Q: What does HSE give for Fe2Ir2Mn2AlGa [P-4m2] (remark: doubtful)?
A: The mixing energy relative to FeIrMnGa and FeIrMnAl in the F-43m structure is -19.03 meV per atom.